Calculated properties

TASK predicts that copper interstitial near the heterointerface of an amorphous HfO$_{2}$ film on amorphous In$_{3}$GaZn$_{2}$O$_{8}$ (interface 2, 0.5 Å inside the a-In$_{3}$GaZn$_{2}$O$_{8}$, the +3 charge state binding to 4 O and 1 Zn, the +1 state to 2 O and 1 Zn) (remark: one site in one model; the glass itself may hold the carrier; includes a wider rearrangement of the stack) has a transition level above valence band of amorphous In3GaZn2O8 (+2/+1) of 1.43 eV.
r²SCAN gives an O atom (bonded to 2 Ga and 1 Zn; 2.89 Å from the defect) at an O vacancy holding two H (charge +2; as one H on metal and a hydroxyl; the missing O was bonded to 3 Ga; nearest metals Ga at 1.9 Å, Ga at 2.0 Å, Ga at 2.1 Å, Zn at 3.0 Å and Ga at 3.1 Å) in amorphous Ga-Zn mixed oxide with a molar Ga-to-Zn ratio of 5:1 (remark: not checked against measurements; a learned potential made the glass; without the cell's charged background, about 0.2 eV higher per unit of positive charge; with the core hole its sign may differ) an initial-state O 1s binding-energy shift (relative to its element's mean in the defect-free film) of -0.34 eV and an initial-state O 1s binding-energy shift (relative to the same atom without the defect) of 0.30 eV.
rev-vdW-DF2//r²SCAN+rVV10 predicts that the reaction Si2H6(g) → SiH3* + SiH3* (dissociative adsorption; SiH3 goes to the N atom and SiH3 to the In atom) at two bonded surface atoms (bare In and bare N) on clean InN(10-10) (1.61 nm² cell) (remark: not checked against measurements) has a reaction energy (from the separated reactants to the product) of -2.82 eV.
r²SCAN gives a Zn atom (neighbours O at 1.97, 1.97, 1.99 and 1.99 Å; nearest metal Zn at 2.84 Å; 4.66 Å from the defect) at an O vacancy holding one H (charge 0; as H on metal; the missing O was bonded to 1 In, 1 Ga and 2 Zn; nearest metals Ga at 2.0 Å, Zn at 2.2 Å, In at 2.3 Å, Zn at 2.4 Å and In at 3.5 Å) in a-InGaZnO$_{4}$ (remark: a learned potential made the glass; it may ionize in a larger cell; this form is never the stable one in HSE06) a net s spin on the atom (in its PAW sphere) of 0.006 electrons, a net p spin on the atom (in its PAW sphere) of 0.003 electrons and a net d spin on the atom (in its PAW sphere) of 0.000 electrons.
ωB97M-V/C-PCM//B3LYP-D4 gives the aqueous cleavage of the Si-N bond of SiF3-N(CH3)2 (a cluster model of SiCN) by OH⁻ (3 further explicit waters, etchant at 1 mol/L, associative path) (remark: this method missed its lab check) a Gibbs energy of the reactant complex relative to the separated reactants (25 °C) of 43.3 kJ/mol, a Gibbs energy of the first transition state relative to the separated reactants (Si-O forms and H transfer, 25 °C) of 46.7 kJ/mol, a Gibbs energy of the first intermediate relative to the separated reactants (adduct, 25 °C) of -55.1 kJ/mol, a Gibbs energy of the second transition state relative to the separated reactants (H transfer, 25 °C) of -41.7 kJ/mol, a Gibbs energy of the second intermediate relative to the separated reactants (adduct, 25 °C) of -57.9 kJ/mol and a Gibbs energy of the third transition state relative to the separated reactants (2 H transfers, 25 °C) of -51.8 kJ/mol.
r²SCAN gives a Zn atom (bonded to 4 O; 2.97 Å from the defect) at interstitial H (charge -1; as H on metal; nearest metals Zn at 1.6 Å, Zn at 1.7 Å, Zn at 2.7 Å, Zn at 2.9 Å and Zn at 3.0 Å) in amorphous Ga-Zn mixed oxide with a molar Ga-to-Zn ratio of 1:5 (remark: not checked against measurements; a learned potential made the glass; usually not the lowest form at this charge; includes a lasting rearrangement of the glass; without the cell's charged background, about 0.2 eV higher per unit of positive charge; with the core hole its sign may differ) an initial-state Zn 1s binding-energy shift (relative to its element's mean in the defect-free film) of -0.15 eV and an initial-state Zn 1s binding-energy shift (relative to the same atom without the defect) of 0.03 eV.
rev-vdW-DF2//r²SCAN+rVV10 predicts that the etch step (*Si)3Si(OH) + H2O(g) + H2O(g) → (*Si)2Si(OH)2 + *SiH + H2O(g) (H2O breaking the Si-Si back bond, with a second H2O as the proton's relay) on Si(111), with one OH on each top Si atom (1.15 nm² cell) (remark: not checked against measurements; a better way to the gas may need less) has a desorption energy of the gaseous product of 0.78 eV.
HISS predicts that carbon replacing oxygen in B4 ZnO (total magnetic moment 1 μB for q = +3 and 0 μB for q = +2, metastable configuration at q = +3) (remark: one charge is never the lowest (negative U); this method missed its lab check) has a transition level above valence band (+3/+2) of 1.53 eV and a transition level below conduction band (+3/+2) of 1.93 eV.
r²SCAN predicts that a single O vacancy in the near-interface region of an amorphous Al$_{2}$O$_{3}$/($\bar{2}$01)-oriented β-Ga$_{2}$O$_{3}$ structure (3.1 Å from interface 1 in a-Al$_{2}$O$_{3}$, coordinated by 3 Al) (remark: one site in one model; shallow levels aren't counted; a lower structure may be missing) has a stable charge across the gap of β-Ga2O3 of 2 e.
r²SCAN predicts that palladium replacing aluminum in Al$_{3}$InP$_{4}$ (space group P$\bar{4}$3m, No. 215) (alloy with an ordered atomic arrangement) has a distance from the Pd atom to its nearest neighbour, P (charge +2) of 2.34 Å, a displacement of the Pd atom from the lattice site (charge +2) of 0.02 Å, a distance from the Pd atom to its nearest neighbour, P (charge +1) of 2.35 Å, a displacement of the Pd atom from the lattice site (charge +1) of 0.07 Å, a distance from the Pd atom to its nearest neighbour, P (charge 0) of 2.35 Å and a displacement of the Pd atom from the lattice site (charge 0) of 0.13 Å.
rev-vdW-DF2 gives a single Mo-for-Ni substitution 4.3 Å under the terminating Al plane of NiAl(100) a height of Mo above the clean surface's top atoms of -4.23 Å, a displacement of Mo from the lattice site of 0.08 Å, a distance from Mo to the nearest Al of 2.56 Å, a distance from Mo to the nearest Ni of 2.90 Å, a Bader charge of Mo of -2.22 e and a largest displacement of a host atom of 0.16 Å.
HSE06 predicts that Al on Ge's site next to P on Ge's site in α-quartz GeO2 (space group P3121) (charge +1, spin 1/2, about C1 symmetry, nucleus: O with 1 Al at 1.69 Å and 1 Ge at 1.72 Å, 2.73 Å from the atom with the most spin) (remark: HSE06, which gave the structure, may spread the hole too far) has an isotropic ¹⁷O hyperfine coupling a of -2.95 MHz, an axial ¹⁷O hyperfine coupling b (A∥ = a + 2b) of -9.85 MHz, a quadrupole coupling eQVzz/h of ¹⁷O of -5.84 MHz, a field-gradient asymmetry η of 0.34, a net spin on the atom (in its Voronoi cell) of 0.056 electrons and a net s spin on the atom (in its PAW sphere) of 0.001 electrons.
r²SCAN+rVV10//rev-vdW-DF2 predicts that the reaction CCHCCH(O)CH2CH2CC* → CCCH2CH2CH(C)O* + CHC* on Ir(100) (remark: not checked against measurements) has a reaction energy (each species adsorbed separately) of 0.06 eV.
PBEsol ΔSCF on r²SCAN+rVV10 geometries gives an F atom (bonded to B, and to Hf of the surface) of intact adsorbed BF3 on fluorinated monoclinic HfO2(-111), with 18.3 F per nm² (coverage 0.76 per nm²) (remark: its lab check passed, but had no case like this; the surface is metastable, as it has a lower form; a bond of the surface opens) a core-level F 1s binding energy (from the vacuum level of the adsorbate-free surface, calibrated to one measured line) of 693.23 eV.
HSE06 on r²SCAN geometries predicts that an In atom (with a share of the trapped electrons; neighbours O at 2.14, 2.15, 2.20 and 2.34 Å; nearest metal Ga at 2.69 Å; 1.87 Å from the defect) at an O vacancy with one H 3.2 Å away (charge -1; as H on metal; the missing O was bonded to 1 In, 1 Ga and 2 Zn; the metals nearest to the vacant site are Ga at 1.5 Å, In at 1.9 Å, Zn at 2.2 Å, In at 3.0 Å and In at 3.6 Å) in amorphous In-Ga-Zn oxide (In:Ga:Zn = 2:1:2) (remark: such values missed their lab check, which had only other elements; a learned potential made the glass; metals trap two of the electrons, and in HSE06 such forms are almost never as stable as charge +1) has a quadrupole coupling C_Q of ¹¹⁵In of -276 MHz and a field-gradient asymmetry η of 0.68.
PBEsol gives Pt diffusion along the (11-21)[1-100] symmetric tilt grain boundary in hcp Ru (remark: the same calculation in r2SCAN missed its lab check) an activation energy including any defect formation (along [1-100]) of 3.51 eV, an activation energy including any defect formation (along [11-2-6]) of 3.51 eV, an activation energy in the easiest direction minus the bulk's of -1.83 eV and an activation energy in the easiest direction minus the bulk's, plus the segregation energy of -1.97 eV.
r²SCAN on r²SCAN+rVV10 geometries gives intact adsorbed SiHMe3 on bare anatase TiO2(101) (coverage 0.86 per nm²) a shift of the vacuum level by the adsorbate (relative to the adsorbate-free surface) of -0.61 eV.
unimolecular rate theory on CCSD(T)//PBE0-D3(BJ) gives gaseous CF2C(OH)CHC(CF3)OH (N$_{2}$ bath gas at 100 Pa, reactant at 10 Pa) (remark: the same calculation in ωB97M-V missed its lab check on main-group rates; faster routes may be missing) a log10 of the total one-step unimolecular decomposition rate in s⁻¹ (100 °C) of -13.6, a log10 of the total one-step unimolecular decomposition rate in s⁻¹ (200 °C) of -7.9, a log10 of the total one-step unimolecular decomposition rate in s⁻¹ (300 °C) of -4.1, a log10 of the total one-step unimolecular decomposition rate in s⁻¹ (400 °C) of -1.5 and a temperature at which the total one-step unimolecular decomposition rate reaches 0.01 s⁻¹ of 380 °C.
r²SCAN gives an In atom (with a share of the trapped electrons; neighbours O at 2.16, 2.18 and 2.21 Å; nearest metal Zn at 3.06 Å; 2.33 Å from the defect) at an O vacancy holding two H (charge 0; as one H on metal and a hydroxyl; the missing O was bonded to 2 In and 1 Ga; nearest metals Ga at 1.9 Å, In at 2.3 Å, In at 2.5 Å, Zn at 3.2 Å and Zn at 3.8 Å) in amorphous 5:1:6 indium-gallium-zinc oxide (remark: such values missed their lab check, which had only other elements; a learned potential made the glass; it may ionize in a larger cell) a quadrupole coupling C_Q of ¹¹⁵In of -250 MHz and a field-gradient asymmetry η of 0.54.
r²SCAN predicts that an O atom (bonded to 3 Ga; 3.18 Å from the defect) at an O vacancy with two H 3.5 and 4.1 Å away (charge 0; as two H on metals; the missing O was bonded to 1 In and 2 Ga; the metals nearest to the vacant site are Ga at 2.0 Å, In at 2.0 Å, Ga at 2.3 Å, In at 3.0 Å and In at 3.5 Å) in amorphous In-Ga mixed oxide with a molar In-to-Ga ratio of 1:2 (remark: not checked against measurements; a learned potential made the glass; with the core hole its sign may differ) has an initial-state O 1s binding-energy shift (relative to its element's mean in the defect-free film) of 0.52 eV and an initial-state O 1s binding-energy shift (relative to the same atom without the defect) of 0.29 eV.
LC-ωPBE-D3(BJ)/SMD//B3LYP-D4 gives the aqueous cleavage of the Si-O bond of Si(OSi(OH)3)2(OH)-OSi(OH)3 (a cluster model of SiO2) by water (helped by H3PO4) (3 added explicit waters, c(etchant) = 1 mol/L, along the associative path) (remark: this method missed its lab check) a Gibbs energy of the reactant complex relative to the separated reactants (25 °C) of 5.1 kJ/mol, a Gibbs energy of the first transition state relative to the separated reactants (Si-O forms, 25 °C) of 62.9 kJ/mol, a Gibbs energy of the first intermediate relative to the separated reactants (adduct, 25 °C) of 59.6 kJ/mol, a Gibbs energy of the second intermediate relative to the separated reactants (adduct, 25 °C) of 64.0 kJ/mol, a Gibbs energy of the third transition state relative to the separated reactants (Si-O breaks, 25 °C) of 78.4 kJ/mol and a Gibbs energy of the product complex relative to the separated reactants (25 °C) of 27.1 kJ/mol.
PBEsol on rescaled r²SCAN geometries gives a freestanding 0.94-nm-thick (111)-oriented thin film of ScAl$_{3}$ (space group Pm$\bar{3}$m, No. 221) (4-monolayer film, J ∥ [10$\bar{1}$], 300 K) (remark: not checked against measurements) a ballistic conductance per width (Fermi level shifted by +0.2 eV) of 5.42 G₀/nm.
ωB97X-D3(BJ) predicts that the gas-phase formation of SiH$_{4}$ and CH$_{4}$ from SiH$_{3}$CH$_{3}$ and H$_{2}$ by protonolysis has a Si-H distance (new bond in the first product) of 1.48 Å, a Si-H Mayer bond order (new bond in the first product) of 0.96, a Hirshfeld charge on the Si in the first product of 0.29 e, a H-C distance (new bond in the second product) of 1.10 Å and a H-C Mayer bond order (new bond in the second product) of 1.00.
ωB97M-V/C-PCM//B3LYP-D4 predicts that the aqueous cleavage of the Ge-H bond of GeH2(SiH3)-H (a cluster model of SiGe) by OH⁻ with N(CH3)4⁺ (3 further explicit waters, etchant at 1 mol/L, its parts already together, direct path with no adduct) (remark: this method missed its lab check; rough, as its top isn't a saddle; ωB97M-V's barriers for Ge and SiGe are far above those from measured etch rates) has a Gibbs energy barrier at 25 °C (largest rise from the reactants or any minimum reached first) of 126.3 kJ/mol and a log10 of the Eyring rate per bond in s⁻¹ (25 °C, 1 mol/L of preassociated etchant) of -9.3.